DFT results

Compound  Symmetry  Theory  Remark  Result  expt.
K2Pt (110)/KSmS2 (0001) heterojunction  -  r²SCAN+rVV10 with HSE06 band edges  4f levels left out  ΔEv (K2Pt relative to KSmS2) 0.618 eV; ΔEc (K2Pt relative to KSmS2) -0.648 eV  -
film of NdZn (100) on WC (10-10), coincidence cell 2  -  r²SCAN+rVV10  -  work of separation (WoS) 3.53 J m⁻²; shortest nearest-neighbour distance across the interface 2.39 angstrom; contact potential difference Φ(NdZn) − Φ(WC) -2.41 eV  -
MnSi3 deposited on a-Al2O3  -  r²SCAN  a learned potential made the glass  vacuum work function of the electrode cleaved from the insulator 4.71 eV; unrelaxed work of adhesion 1.25 J m⁻²  -
Pm2YSi2 (001) surface  No. 127  r²SCAN  -  surface energy 1.30 J m⁻²  -
I4/mmm KAgO(101) on P3221 SiO2(10-10)  -  r²SCAN+rVV10  -  shortest nearest-neighbour distance across the interface 1.57 angstrom  -
RbNdS2 (10-14)/La2O2Te (103) heterojunction  -  r²SCAN+rVV10 with HSE06 band edges  4f levels left out  ΔEv (RbNdS2 relative to La2O2Te) -1.35 eV; ΔEc (RbNdS2 relative to La2O2Te) -0.895 eV  -
film of Li (100) on Nb4O5 (100), coincidence cell 2  -  r²SCAN+rVV10  -  work of separation (WoS) 2.62 J m⁻²; shortest nearest-neighbour distance across the interface 1.84 angstrom; contact potential difference Φ(Li) − Φ(Nb4O5) -1.04 eV  -
bilayer Ta2Pd3Te5  -  r²SCAN+rVV10  -  out-of-plane interlayer stiffness 55.1 GPa/nm; shear stiffness 18.3 GPa/nm; vdW gap between facing atomic planes 2.92 angstrom  -
film of AgAlTe2 (110) on tetragonal PbTiO3 (210)  -  r²SCAN+rVV10  -  shortest nearest-neighbour distance across the interface 1.72 angstrom; interfacial dipole energy 0.606 eV  -
film of ThSiO4 (100) on CuGaS2 (101)  -  r²SCAN+rVV10  -  work of separation (WoS) 0.623 J m⁻²; shortest nearest-neighbour distance across the interface 1.88 angstrom; interfacial dipole energy -0.895 eV  -
film of Cu (110) on Rb2PtS2 (011), coincidence cell 2  -  r²SCAN+rVV10  this method failed a lab check: work of separation  work of separation (WoS) 0.877 J m⁻²  -
bilayer with CdBr2 on top of WS2  -  r²SCAN+rVV10 with HSE06 band edges  -  ΔEc (CdBr2 relative to WS2) 0.285 eV  -
YPt2 (100)/BaO (100)  -  r²SCAN+rVV10 with HSE06 band edges  this method failed a lab check: a barrier's change between two metals on one substrate  n-type barrier height 0.233 eV; p-type barrier height 2.99 eV  -
film of Nb5Ge3 (101) on ZnGeN2 (010)  -  r²SCAN+rVV10  -  shortest nearest-neighbour distance across the interface 2.05 angstrom; interfacial dipole energy -0.520 eV  -
monolayer SnS2 on TiSe2  -  r²SCAN+rVV10  -  rigid work of separation 0.245 J m⁻²; interfacial spacing 3.31 angstrom; WF of the contact 5.52 eV; change in vacuum level upon adsorption of the 2D material -0.0611 eV  -
Ruddlesden-Popper Ba2SnO4  -  r²SCAN  -  formation energy from the elements -2.61 eV per atom  -
GaAs (100)–Tb interface  -  r²SCAN with HSE06 band edges  this method failed a lab check: a barrier's change between two contacts on one III–V crystal; this method failed a lab check: a barrier's change between two nitrides or other such compounds on Si or Ge; 4f levels left out  n-type barrier height 0.0899 eV; p-type barrier height 1.14 eV  Tb on GaAs: Schottky barrier for electrons 0.84 eV (single crystal, (100) face, n-type, I-V)
(Be,Nb)Ox-inserted amorphous SiO2/HfO2 (inserted cations: 75% Be, 25% Nb)  -  r²SCAN  a learned potential made the glass  threshold voltage shift ΔVth -0.063 V; added stack thickness Δt 1.67 angstrom; E_form per cation w.r.t. crystalline oxide 0.396 eV  -
GaP (110)/Sc2S3 (001) heterojunction  -  r²SCAN+rVV10 with HSE06 band edges  -  ΔEv (GaP relative to Sc2S3) 1.04 eV; ΔEc (GaP relative to Sc2S3) 1.32 eV  -
Cmcm CrB(010) on I41/amd MoB(001)  -  r²SCAN+rVV10  -  work of separation (WoS) 4.97 J m⁻²; shortest nearest-neighbour distance across the interface 1.85 angstrom; contact potential difference Φ(CrB) − Φ(MoB) -0.482 eV  -
Mo (110)/ZrO2 (111) (baddeleyite type)  -  r²SCAN+rVV10 with HSE06 band edges  -  n-type barrier height 1.14 eV  -
Fm-3m Ca(100) on I-42d MgGeP2(001), fit 3  -  r²SCAN+rVV10 with HSE06 band edges  this method failed a lab check: a barrier's change between two metals on one substrate  n-type barrier height 0.315 eV; p-type barrier height 1.77 eV  -
bilayer with SnS on top of WTeSe  -  r²SCAN+rVV10  -  interlayer adhesion energy 19.4 meV/Å²; interlayer spacing 3.38 angstrom; interface dipole potential step -0.0401 eV  -
film of AgSbF6 (100) on PrBr3 (11-20)  -  r²SCAN+rVV10  -  work of separation (WoS) 0.280 J m⁻²; shortest nearest-neighbour distance across the interface 2.53 angstrom; interfacial dipole energy 1.23 eV  -